Simulation summary

Ruddlesden-Popper Sr2TiO4 (space group I4/mmm) (-0.5% uniaxial strain along [001]) was studied in DFT-PBEsol, where its ⟨ε⊥⟩ equals 0.133 %.

Within DFT-PBEsol, BaAlGeH (space group P3m1) (-0.8% uniaxial strain along [0001]) is found to have a ⟨ε⊥⟩ of 0.141 %.